amorphous indium-zinc oxide (2:1 In:Zn), In atom (neighbours O at 2.05, 2.07, 2.09, 2.18 and 2.24 Å; nearest metal Zn at 2.90 Å; 2.28 Å from the defect) at an O vacancy (charge +2; the missing O was bonded to 4 In; nearest metals In at 2.1 Å, In at 2.3 Å, In at 2.5 Å, In at 2.6 Å and In at 3.3 Å) by HSE06 on r²SCAN geometries (remark: such values missed their lab check, which had only other elements; a learned potential made the glass) -> quadrupole coupling C_Q of ¹¹⁵In -234 MHz, field-gradient asymmetry η 0.13
amorphous In-Zn oxide (In:Zn = 5:1), In atom (bonded to 5 O; 4.00 Å from the defect) at an O vacancy (charge +2; the missing O was bonded to 3 In; nearest metals In at 1.9 Å, In at 2.0 Å, In at 2.2 Å, In at 3.7 Å and In at 3.9 Å) by LAK on r²SCAN geometries (remark: such values missed their lab check, which had only other elements; a learned potential made the glass) -> quadrupole coupling C_Q of ¹¹⁵In 220 MHz